TiO2 (space group I41/amd), brittle cleavage parallel to the (101) crystallographic plane, anatase-type lattice, both cleavage surfaces ending in O, separated where the atomic layers are 1.18 Å apart / r²SCAN (remark: on a k-mesh that may miss the band edges) / calculated band-gap energy at an unrelaxed cleavage opening of 0.15 Å: 2.56 eV / calculated band-gap energy at an unrelaxed cleavage opening of 0.3 Å: 2.51 eV / calculated band-gap energy at an unrelaxed cleavage opening of 0.38 Å: 2.49 eV / calculated band-gap energy at an unrelaxed cleavage opening of 0.45 Å: 2.46 eV / calculated band-gap energy at an unrelaxed cleavage opening of 0.6 Å: 2.42 eV / calculated band-gap energy at an unrelaxed cleavage opening of 0.8 Å: 2.37 eV
Si2CN4 (space group Aea2), Sc_{Si} / HSE06 (remark: less sure for a partly filled d or f shell; the host's gap may be too narrow; not checked against measurements) / (0/-1) CTL above the VBM: 0.64 eV / (0/-1) CTL below the CBM: 5.14 eV
TiAl3 (space group I4/mmm), P interstitial migration, kick-out path with P replacing lattice Al, fastest axis [001], P2 pressure of 1 bar, dilute limit, compound formation neglected / r2SCAN + harmonic transition-state theory (remark: not checked against measurements) / log10 permeability in atoms/(m·s) at 100 °C: -8.2 / log10 permeability in atoms/(m·s) at 400 °C: 3.7 / log10 permeability in atoms/(m·s) at 800 °C: 9.2
TiAl (space group P4/mmm), L1_0, uniaxial tensile stress along [100] with the remaining stress components relaxed to zero / r²SCAN (remark: run without spin, though a magnetic state lies lower at the highest stress) / separation of the neighboring titanium atoms pulled apart most under tensile loading to 0% strain: 2.811 Å / separation of the neighboring titanium atoms pulled apart most under tensile loading to 1% strain: 2.821 Å / separation of the neighboring titanium atoms pulled apart most under tensile loading to 2.5% strain: 2.836 Å / separation of the neighboring titanium atoms pulled apart most under tensile loading to 5% strain: 2.861 Å / separation of the neighboring titanium atoms pulled apart most under tensile loading to 7.5% strain: 2.887 Å / separation of the neighboring titanium atoms pulled apart most under tensile loading to 10% strain: 2.929 Å
the aqueous cleavage of the Ti-O bond of Ti(OH)2F-OTi(OH)3 (a cluster model of TiO2) by F⁻, 3 further explicit waters, etchant at 1 mol/L, a path on which the metal first binds the new group / PBE0-D3(BJ)/SMD//B3LYP-D4 (remark: this method missed its lab check; includes the metal's uptake of water; the metal may hold too few waters; forms with a further bridge, which can be much lower, were left out) / ΔGRC relative to isolated reactants (T = 25 °C): 1.1 kJ mol⁻¹ / free energy of the Ti–F bond-forming transition state TS1 relative to the isolated reactants at 25 °C: 19.3 kJ mol⁻¹ / free energy of intermediate 2, with the bond unbroken and a new non-aqua ligand on the metal centre, relative to the isolated reactants at 25 °C: -2.8 kJ mol⁻¹
reaction ZrCp2Cl* → ZrCpCl* + (Cp)* on Al-terminated D023-ZrAl3(110) / r2SCAN+rVV10//rev-vdW-DF2 (remark: this method puts whole depositions too far uphill) / reaction energy with each species adsorbed separately: -0.31 eV
amorphous ternary oxide containing indium and zinc in a mole ratio of 1 to 5, O atom (bonded to 4 Zn; 3.81 Å from the defect) at interstitial H (charge +1; as a hydroxyl; nearest metals Zn at 2.4 Å, Zn at 2.5 Å, Zn at 2.5 Å, Zn at 2.6 Å and In at 2.7 Å) / HSE06 on r2SCAN geometries (remark: such values missed their lab check; a learned potential made the glass) / oxygen-17 quadrupolar coupling C_Q: 2.88 MHz
Ru(cymene)(chd)* ⟶ Ru(cyclo[C(CH(CH3)2)CHCHC(CH2)CHCH])(chd)* + H* over ruthenium(0001) with a preadsorbed CO density of 5.7 nm⁻², 1.59 nm² cell, chd: 1,3-cyclohexadiene, cymene: p-cymene / harmonic transition-state theory on r2SCAN+rVV10//rev-vdW-DF2 (remark: the same calculation in rev-vdW-DF2 missed its lab check on clean surfaces' barriers; may be too fast, as any rise to the separated fragments isn't counted) / log10 of the forward rate constant in s⁻¹ at 200 °C: 7.9 / log10 of the forward rate constant in s⁻¹ at 300 °C: 8.8 / log10 of the forward rate constant in s⁻¹ at 400 °C: 9.5